DFT results

We ran DFT-PBEsol on galena (lead sulphide) and found that its bulk modulus B_0 is 60 GPa. Experimentally, it has a bulk modulus of 62.2 GPa (galena, single crystal, 298 K, from single-crystal elastic constants).